Compound; Space group; Method; Formation energy [eV/atom]
B₄Co₂NdRu₂; P4̄, tetragonal; r²SCAN+rVV10; -0.5
AlMgPt₄Si; P4/mmm, tetragonal; PBEsol; -0.8